compound & symmetry & theory & result \\
\hline
C$_{20}$H$_{34}$N$_2$NiO$_{10}$ & P$\bar{1}$, triclinic & r2SCAN+rVV10 & mean Bader basin volume (N) 8.4 Å³; mean Bader basin volume (H) 5.2 Å³; mean Bader basin volume (Ni) 8.9 Å³; mean Bader basin volume (C) 8.0 Å³; mean Bader basin volume (O) 15.1 Å³ \\
clinopyroxene ZnSiO$_3$ & C2/c, monoclinic & DFT-r2SCAN & mean Bader basin volume (Zn) 9.8 Å³; mean Bader basin volume (Si) 2.8 Å³; mean Bader basin volume (O) 14.3 Å³ \\
Ga$_2$ZnRuLa & P4/mmm, tetragonal & DFT-r2SCAN & mean Bader basin volume (La) 25.3 Å³; mean Bader basin volume (Ru) 21.1 Å³; mean Bader basin volume (Zn) 18.7 Å³; mean Bader basin volume (Ga) 20.5 Å³ \\
Sn$_2$Pu & I4$_1$/amd, tetragonal & DFT-r2SCAN & mean Bader basin volume (Pu) 23.1 Å³; mean Bader basin volume (Sn) 27.8 Å³ \\
Ni$_4$Fe$_3$ & I4/mmm, tetragonal & DFT-r2SCAN & mean Bader basin volume (Fe) 10.8 Å³; mean Bader basin volume (Ni) 11.5 Å³ \\
YMgNi & P-62m & DFT-r2SCAN & mean Bader basin volume (Y) 17.6 Å³; mean Bader basin volume (Mg) 8.2 Å³; mean Bader basin volume (Ni) 34.3 Å³ \\
CaB$_2$N$_2$H$_{10}$ & C2, monoclinic & r2SCAN+rVV10 & mean Bader basin volume (Ca) 12.6 Å³; mean Bader basin volume (B) 2.9 Å³; mean Bader basin volume (N) 15.3 Å³; mean Bader basin volume (H) 7.1 Å³ \\
NiLa$_4$Sb & P2$_1$/m, monoclinic & DFT-r2SCAN & mean Bader basin volume (La) 30.2 Å³; mean Bader basin volume (Ni) 27.5 Å³; mean Bader basin volume (Sb) 44.7 Å³ \\
Y2S & P-3m1 & r2SCAN+rVV10 & mean Bader basin volume (Y) 25.0 Å³; mean Bader basin volume (S) 26.7 Å³ \\
BiInBa$_2$As & P2$_1$/m, monoclinic & r2SCAN+rVV10 & mean Bader basin volume (Ba) 31.7 Å³; mean Bader basin volume (In) 32.8 Å³; mean Bader basin volume (Bi) 55.5 Å³; mean Bader basin volume (As) 40.7 Å³ \\
NaMg$_3$H$_2$P$_3$O$_{12}$ & C2/c, monoclinic & DFT-r2SCAN & mean Bader basin volume (Na) 8.3 Å³; mean Bader basin volume (Mg) 4.7 Å³; mean Bader basin volume (H) 1.2 Å³; mean Bader basin volume (P) 2.7 Å³; mean Bader basin volume (O) 14.8 Å³ \\
Co$_9$Mg$_2$Sc & R$\bar{3}$m, rhombohedral & DFT-r2SCAN & mean Bader basin volume (Sc) 10.9 Å³; mean Bader basin volume (Mg) 5.6 Å³; mean Bader basin volume (Co) 15.0 Å³ \\
Co$_2$Y$_2$La$_3$ & C2/m, monoclinic & DFT-r2SCAN & mean Bader basin volume (La) 29.5 Å³; mean Bader basin volume (Y) 24.8 Å³; mean Bader basin volume (Co) 29.4 Å³ \\
Tl$_2$FrIF$_2$ & P2$_1$/m, monoclinic & r2SCAN+rVV10 & mean Bader basin volume (Fr) 39.5 Å³; mean Bader basin volume (Tl) 31.7 Å³; mean Bader basin volume (I) 51.7 Å³; mean Bader basin volume (F) 15.7 Å³ \\
CuCa$_8$N$_2$ & C2/m, monoclinic & DFT-r2SCAN & mean Bader basin volume (Ca) 20.4 Å³; mean Bader basin volume (Cu) 47.0 Å³; mean Bader basin volume (N) 23.1 Å³ \\
CuYSb$_2$ & P4/nmm, tetragonal & DFT-r2SCAN & mean Bader basin volume (Y) 16.4 Å³; mean Bader basin volume (Cu) 15.1 Å³; mean Bader basin volume (Sb) 30.0 Å³ \\
TlCd2InCl6 & C2/c & r2SCAN+rVV10 & mean Bader basin volume (Tl) 30.7 Å³; mean Bader basin volume (Cd) 18.0 Å³; mean Bader basin volume (In) 27.3 Å³; mean Bader basin volume (Cl) 30.2 Å³ \\
Sn$_3$Rh$_4$Sr$_2$ & Cmce, orthorhombic & DFT-r2SCAN & mean Bader basin volume (Sr) 17.7 Å³; mean Bader basin volume (Rh) 22.1 Å³; mean Bader basin volume (Sn) 20.9 Å³ \\
CoNaKCl$_4$ & P2$_1$/m, monoclinic & r2SCAN+U+rVV10 & mean Bader basin volume (K) 21.3 Å³; mean Bader basin volume (Na) 9.8 Å³; mean Bader basin volume (Co) 12.4 Å³; mean Bader basin volume (Cl) 33.9 Å³ \\
InPd$_7$Ca$_2$P$_3$ & I$\bar{4}$m2, tetragonal & DFT-r2SCAN & mean Bader basin volume (Ca) 12.9 Å³; mean Bader basin volume (Pd) 18.6 Å³; mean Bader basin volume (In) 15.3 Å³; mean Bader basin volume (P) 17.4 Å³ \\
SrCeCuSe4 & P21/m & r2SCAN+rVV10 & mean Bader basin volume (Sr) 18.9 Å³; mean Bader basin volume (Ce) 19.7 Å³; mean Bader basin volume (Cu) 13.3 Å³; mean Bader basin volume (Se) 29.8 Å³ \\
PaCs$_3$Cl$_7$ & Cm, monoclinic & r2SCAN+rVV10 & mean Bader basin volume (Cs) 38.6 Å³; mean Bader basin volume (Pa) 19.3 Å³; mean Bader basin volume (Cl) 34.3 Å³ \\
Nb2Ni2Sn & Cmmm & DFT-r2SCAN & mean Bader basin volume (Nb) 14.9 Å³; mean Bader basin volume (Ni) 13.3 Å³; mean Bader basin volume (Sn) 20.9 Å³ \\
Cs2PdPoO6 & P-3m1 & DFT-r2SCAN & mean Bader basin volume (Cs) 36.3 Å³; mean Bader basin volume (Pd) 11.4 Å³; mean Bader basin volume (Po) 13.5 Å³; mean Bader basin volume (O) 17.0 Å³ \\